At the DFT-PBEsol level, the (10-11) surface of HfNiSi (space group R-3m) (7.0 Å film) shows a surface energy of 2.16 J/m2.
According to MACE-MPA-0 (machine-learned potential), Te-site P (2-fold site) in monoclinic Al5Sb3Te3 (space group Pm, monoclinic) (1-in-9 replacement) has a substitution energy of 1.15 eV.
At the AM05 level, S-site Se (next to 1 Mg and 3 Zn) in monoclinic Zn3MgS2Te2 (space group Pm, monoclinic) (1-in-8 replacement) (remark: doubtful: it includes the strain energy of another functional's geometry) shows a substitution energy of 0.09 eV.
According to DFT-r2SCAN, a (101)-oriented surface of tetragonal NbNi4Al5 intermetallic (space group P4/mmm, tetragonal) (8.4 Å thin film) has a mean distance to the nearest neighbour of 2.449 Å, a distance between the film's outermost nuclei of 7.629 Å and a shortest distance between two atoms of 2.349 Å.
According to DFT-PBEsol, a (110)-oriented surface of cubic Mg2ScPd intermetallic (space group F-43m, cubic) (9.4 Å thin film) has a work function of 3.56 eV.
At the DFT-r2SCAN level, a (010)-oriented surface of monoclinic barium scandium copper telluride (BaScCuTe3) (space group P2_1/m, monoclinic) (8.5 Å thin film) shows a surface energy of 0.44 J/m2.
According to DFT-PBEsol, W-site Sn in tetragonal tungsten trioxide (space group P-42_1m, tetragonal) (1-in-8 replacement) (remark: doubtful: the cells may differ in a second way, such as a distortion that only some of them made, so their differences needn't come from the stated change) has a substitution energy of 6.41 eV.
At the RS-DDH level, a neutral Ga-on-As antisite (site 4 of 4) in trigonal gallium aluminum arsenide (GaAl3As4) (space group P3m1, trigonal) (simulation box of 32 atoms) (remark: doubtful) shows a computed widest gap near the Fermi level of 0.457 eV, a net spin moment of the cell of 0.500 μB and a largest spin moment on one atom of 0.105 μB. When undoped Ga0.25Al0.75As (alloy, F-43m) is measured, the band gap is 2.0 eV (300 K, indirect, Schottky barrier photoresponse).
According to DFT-PBEsol, the (11-20) surface of BaIrSbO6 (space group P312) (5.3 Å film) has a computed band gap of 0.73 eV.
At the DFT-HSE06 level, tetragonal CaZn3Ga intermetallic (space group I4mm, tetragonal) shows a computed band gap of 0.00 eV.
At the DFT-PBEsol level, orthorhombic lanthanum yttrium silver oxide (LaYAg2O2) (space group Imma, orthorhombic) shows a density of states within about 0.4 eV of the Fermi level of 0.224 states/eV per atom and an energy of mixing from LaAgO and YAgO in the P4/nmm structure of 4.09 meV/atom.
At the DFT-r2SCAN level, Mg7NiO8 (space group P4/mmm) shows a largest spin moment on one atom of 1.690 μB.
According to MVS, Ta-site Fe (3-fold site) in AlTa4C3 MAX phase (x_Fe = 12.5%) has a density of states within about 0.4 eV of the Fermi level of 0.257 states/eV per atom.
At the DFT-r2SCAN level, monoclinic SnMg4Te2Se3 (space group Cm, monoclinic) (remark: doubtful: the cell and its end members may not have kept one structure) shows an energy of mixing from Mg4SnTe5 and Mg4SnSe5 in the Imm2 structure of -2.517 meV/atom.
At the DFT-r2SCAN level, a (10-10)-oriented surface of rhombohedral MgSc2Hf intermetallic (space group R-3m, rhombohedral) (5.5 Å thin film) shows a surface energy of 1.36 J/m2.
According to HSEsol, a (100)-oriented surface of monoclinic hafnium titanium nitride (Hf5TiN5) (space group C2/m, monoclinic) (14.1 Å thin film) (remark: doubtful: it includes the strain energy of another functional's geometry) has a surface energy of 3.24 J/m2.
At the DFT-PBEsol level, a (100)-oriented surface of tetragonal LaRhSn3 intermetallic (space group I4mm, tetragonal) (7.1 Å thin film) (remark: doubtful) shows a density of states within about 0.2 eV of the Fermi level of 0.530 states/eV per atom.
At the EV93 level, orthorhombic Pb8Se3S3Te2 (space group F222, orthorhombic) (remark: doubtful: the cell's symmetry or starting geometry may have kept it from a lower structure) shows a computed band gap of 0.61 eV.
At the r²SCAN+rVV10 level, a (001)-oriented surface of orthorhombic barium iridium phosphide (BaIrP) (space group Cmce, orthorhombic) (11.5 Å thin film) shows a computed band gap of 0.00 eV.
According to DFT-PBEsol, Ag-site Zn in monoclinic V2AgNaO4F4 (space group P2/c, monoclinic) (1-in-4 replacement) has a computed widest gap near the Fermi level of 1.458 eV and a computed gap between filled and empty levels of 0.041 eV.
According to HISS, a (100)-oriented surface of tetragonal strontium cadmium germanide (SrCd2Ge2) (space group I4/mmm, tetragonal) (8.9 Å thin film) has a density of states within about 0.2 eV of the Fermi level of 0.299 states/eV per atom.
At the OFR2 level, Rh2InSi (space group P4/mmm) shows a density of states within about 0.4 eV of the Fermi level of 0.324 states/eV per atom.
At the DFT-PBEsol level, Ti at a substitutional site in hcp cobalt (space group P6_3/mmc, hexagonal) (1-in-36 replacement) (remark: doubtful) shows a lattice constant a of 2.464 Å, a lattice constant c of 3.982 Å, a mean distance from the doped site to its 12 nearest neighbours of 2.497 Å and a change in volume per atom of 0.839 %.
At the MACE-MPA-0 (machine-learned potential) level, a neutral Co-on-Fe antisite in tetragonal TiFe2Co5 intermetallic (space group I4/mmm, tetragonal) (32-atom cell, chemical potentials of the pure elements) (remark: doubtful) shows a defect formation energy of 0.36 eV.